DFT results

formula, system, theory, remark, result
amorphous In-Ga-Zn oxide (In:Ga:Zn = 3:1:1), "In atom (with a share of the trapped electrons; neighbours O at 2.10, 2.25, 2.28 and 2.29 Å; nearest metal In at 2.78 Å; 4.9 Å from the defect) at interstitial H (charge -1; as a hydroxyl; nearest metals Zn at 2.5 Å, Ga at 2.5 Å, Zn at 2.5 Å, In at 2.6 Å and In at 2.8 Å)", r2SCAN meta-GGA, "such values missed their lab check, which had only other elements; a learned potential made the glass; it may ionize in a larger cell; metals trap two of the electrons, and in HSE06 such forms are almost never as stable as charge +1; includes a lasting rearrangement of the glass", ¹¹⁵In NQCC (C_Q) -217 MHz; EFG tensor asymmetry 0.62
amorphous In-Ga-O with In:Ga = 3:1, "In atom (bonded to 5 O at 2.10 to 2.18 Å), defect-free, quenched sample 4", r²SCAN with semicore states, "such values missed their lab check, which had only other elements; a learned potential made the glass", ¹¹⁵In NQCC (C_Q) 163 MHz
amorphous 4:2:3 indium-gallium-zinc oxide, "In atom (bonded to 5 O at 2.07 to 2.20 Å), defect-free, quenched sample 6", LAK on r²SCAN geometries, "such values missed their lab check, which had only other elements; a learned potential made the glass", ¹¹⁵In NQCC (C_Q) 240 MHz
a-InGaZnO4 model prepared by cooling at 270 K/ps, "In atom (bonded to 5 O and 1 H; to 6 O without the defect; 1.92 Å from the defect) at an O vacancy holding one H (charge +1; as H on metal; the missing O was bonded to 1 In, 1 Ga and 2 Zn; nearest metals Zn at 1.6 Å, In at 2.2 Å, Zn at 2.6 Å, Ga at 3.1 Å and In at 3.4 Å)", HSE06 on r²SCAN geometries, "such values missed their lab check, which had only other elements; a learned potential made the glass; includes a lasting rearrangement of the glass", ¹¹⁵In NQCC (C_Q) -96 MHz
amorphous 2:1:1 indium-gallium-zinc oxide, "In atom (bonded to 5 O at 2.04 to 2.21 Å), defect-free, quenched sample 4", r²SCAN with semicore states, "such values missed their lab check, which had only other elements; a learned potential made the glass", ¹¹⁵In NQCC (C_Q) 278 MHz
amorphous 10:1:1 indium-gallium-zinc oxide, "In atom (bonded to 5 O; 3.15 Å from the defect) at interstitial H (charge +1; as a hydroxyl; nearest metals In at 2.5 Å, In at 2.6 Å, In at 2.8 Å, In at 2.9 Å and In at 2.9 Å)", LAK on r²SCAN geometries, "such values missed their lab check, which had only other elements; a learned potential made the glass; the structure isn't a minimum in HSE06; includes a lasting rearrangement of the glass", ¹¹⁵In NQCC (C_Q) 158 MHz
amorphous 4:1:1 indium-gallium-zinc oxide, "In atom (bonded to 6 O at 2.10 to 2.40 Å), defect-free, quenched sample 3", LAK on r²SCAN geometries, "such values missed their lab check, which had only other elements; a learned potential made the glass", ¹¹⁵In NQCC (C_Q) 151 MHz
amorphous In-Zn-O with In:Zn = 1:1, "In atom (bonded to 5 O; 3.47 Å from the defect) at an O vacancy (charge +2; the missing O was bonded to 2 In and 2 Zn; nearest metals Zn at 2.3 Å, In at 2.5 Å, In at 2.7 Å, Zn at 3.1 Å and Zn at 3.2 Å)", LAK on r²SCAN geometries, "such values missed their lab check, which had only other elements; a learned potential made the glass", ¹¹⁵In NQCC (C_Q) -306 MHz
amorphous 5:1:3 indium-gallium-zinc oxide, "In atom (bonded to 6 O; 3.40 Å from the defect) at interstitial H (charge -1; as H on metal; nearest metals In at 1.8 Å, In at 2.3 Å, In at 2.4 Å, Zn at 2.7 Å and In at 3.4 Å)", LAK on r²SCAN geometries, "such values missed their lab check, which had only other elements; a learned potential made the glass; usually not the lowest form at this charge; includes a lasting rearrangement of the glass", ¹¹⁵In NQCC (C_Q) -145 MHz
amorphous 3:1:2 indium-gallium-zinc oxide, "In atom (bonded to 5 O; 3.93 Å from the defect) at interstitial H (charge -1; as H on metal; nearest metals Zn at 1.7 Å, In at 1.9 Å, Ga at 2.4 Å, Zn at 3.2 Å and In at 3.3 Å)", LAK on r²SCAN geometries, "such values missed their lab check, which had only other elements; a learned potential made the glass; usually not the lowest form at this charge; the sign means little, as η is near 1", ¹¹⁵In NQCC (C_Q) 126 MHz
amorphous 1:1:2 indium-gallium-zinc oxide, "In atom (bonded to 6 O; 2.35 Å from the defect) at an O vacancy holding one H (charge +1; as H on metal; the missing O was bonded to 3 In and 1 Zn; nearest metals Zn at 1.9 Å, In at 2.2 Å, In at 2.3 Å, In at 2.7 Å and Zn at 3.6 Å)", r2SCAN meta-GGA, "such values missed their lab check, which had only other elements; a learned potential made the glass; includes a lasting rearrangement of the glass", ¹¹⁵In NQCC (C_Q) -187 MHz; EFG tensor asymmetry 0.49
amorphous 5:1:6 indium-gallium-zinc oxide, "In atom (bonded to 4 O and 1 H; to 4 O without the defect; 2.02 Å from the defect) at an O vacancy holding one H (charge +1; as H on metal; the missing O was bonded to 2 In and 2 Zn; nearest metals Zn at 1.9 Å, In at 2.0 Å, In at 2.2 Å, Zn at 2.4 Å and Zn at 3.0 Å)", LAK on r²SCAN geometries, "such values missed their lab check, which had only other elements; a learned potential made the glass", ¹¹⁵In NQCC (C_Q) 203 MHz
amorphous In-Ga-O with In:Ga = 1:1, "In atom (with a share of the trapped electrons; neighbours O at 2.12, 2.32, 2.37, 2.42 and 2.51 Å; nearest metal In at 2.93 Å; 1.87 Å from the defect) at an O vacancy holding one H (charge -1; as H on metal; the missing O was bonded to 3 In; nearest metals In at 1.7 Å, In at 1.9 Å, In at 2.4 Å, Ga at 3.4 Å and In at 3.4 Å)", r2SCAN meta-GGA, "such values missed their lab check, which had only other elements; a learned potential made the glass; metals trap two of the electrons, and in HSE06 such forms are almost never as stable as charge +1", ¹¹⁵In NQCC (C_Q) -294 MHz; EFG tensor asymmetry 0.30
amorphous In2O3, "In atom (bonded to 6 O at 2.11 to 2.25 Å) (the lower in coupling of 2 such), defect-free, quenched sample 4", LAK on r²SCAN geometries, "such values missed their lab check, which had only other elements; a learned potential made the glass", ¹¹⁵In NQCC (C_Q) 117 MHz